DFT results

Crystal	Space group	Method	Atomic volume [Å³ per atom]
rhombohedral intermetallic CaNd2Pd2	R-3	r²SCAN	26.2
monoclinic calcium acid pyrophosphate	C2/c	r²SCAN	11.9